diamond cubic Si in Fd-3m, As on Si's site next to Pt on Si's site, net spin 0 μB at charge +1 and 1 μB at charge 0; HSE06 (remark: such energies were too low in their lab check); Eem for electron capture at q = +1 (vertical, if radiative) 0.42 eV; vertical optical transition energy for electron ionization at q = 0 0.67 eV; photon energy of vertical emission on hole capture at charge 0, if radiative 0.47 eV; vertical photoionisation energy for hole release from charge state +1 0.72 eV
W(110) surface carrying 10.6 adsorbed bromine atoms per nm², with no termination before adsorption, 0.85 nm² cell; r²SCAN+rVV10; mean QTAIM (Bader) atomic charge of added Br bonded to 3 W -0.41 e; mean Br-W bond length for added bromine bonded to 3 W 2.601 angstrom
β-N4Si3, K substituting for Si, with the pure elements as reservoirs; HSE06 (remark: not checked against measurements); formation energy ΔEf with the Fermi level at the center of the bandgap 7.69 eV; lowest-formation-energy charge state at midgap -3 e; energy of formation for net charge +1 with the electron chemical potential at the VBM 10.11 eV; energy of formation for net charge 0 with the electron chemical potential at the VBM 10.77 eV; energy of formation for net charge -1 with the electron chemical potential at the VBM 11.99 eV; energy of formation for net charge -2 with the electron chemical potential at the VBM 13.66 eV
TiN(111) with a complete NH monolayer at the would-be N positions, surface N atom (bonded to H and 3 Ti, and to Ti of the adsorbate; level with the adsorbate-free surface's top heavy atom; one of 2 alike) beside the adsorbed product of the step N-Ti(NEtMe)3* + NH3 → N-Ti(NH2)(NEtMe)2* + HNEtMe (earlier: Ti(NEtMe)4 binds at N-H and loses NEtMe as HNEtMe), coverage 1.08 per nm²; r²SCAN+rVV10 (remark: an idealized termination; the product may have lower forms); d_N-H 1.02 angstrom; d_min(N–Ti) 2.03 angstrom; maximum bond distance r_max(N–Ti) 2.10 angstrom; interatomic distance of the N-Ti bond (substrate to adsorbate) 2.44 angstrom
Al2O3(0001) (α phase, clean surface), N atom (bonded to 2 C and Ta, and to Al of the surface; N-C 1.49 Å, N-Ta 2.22 Å, N-surface Al 1.99 Å) of intact adsorbed Ta(NMe2)5, coverage 0.73 per nm²; r²SCAN on r²SCAN+rVV10 geometries (remark: partly dissociated, with a bond stretched by over 18%; at best metastable, as a reacted form is lower); Q_Bader of N (ground state) -1.38 e; Bader charge of N with the core hole (hole charge included) -1.27 e; change in adsorbate Bader electron population from the ground state to the core-hole state (overestimates electron transfer) 0.12
substrate-free film of 5 cation planes cleaved parallel to (111) from a rhombohedral HfO2 crystal (R3), indexed on a 5.1 × 5.1 × 5.1 Å cell, with 1 HF taken up on each face per 44 Å² cell, faces named by its polarization as cut; r²SCAN on r²SCAN+rVV10 geometries (remark: not checked against measurements); ΔE_bulk of the parent phase relative to the m-phase (P21/c) 203.7 meV per cation
interstitial phosphorus just below the Si/Ti-terminated (0001) surface of Ti5Si3, 2.1 P atoms/nm², most stable site 2.15 to 4.3 Å deep; rev-vdW-DF2; max. host atom displacement 0.19 angstrom; energy cost of distorting the host lattice 0.37 eV
Ta(110) with 3.3 Br/nm² on the terrace, etch step *TaBr2 + *Br → TaBr3(g) (the Ta is an adatom, and takes Br from the terrace), 1.23 nm² cell; rev-vdW-DF2//r²SCAN+rVV10 (remark: not checked against measurements); energy of reaction forming the adsorbed product, lowest-energy structure found 0.26 eV